Calculated properties

At the hybrid DFT (HSE06) level, FMnSe [P3m1] (remark: doubtful: it includes the strain energy of another functional's geometry) shows a formation energy of -1.49 eV atom⁻¹. At the DFT (r2SCAN) level, L21 Co2FeSn shows a formation energy of -0.07 eV atom⁻¹. At the DD-r2SCANH+SOC level, O5SbTa [P4/n] shows a calculated VBM–CBM gap of 4.97 eV. According to DD-r2SCANH, GaInN4Sc2 [R3m] (ε_[0001] = +2.4%, uniaxial) has a calculated VBM–CBM gap of 1.91 eV.